Sc2SnO2 [I4/mmm]; DFT-PBEsol; average DOS within approximately ±0.4 eV of the Fermi level: 0.163 states/eV per atom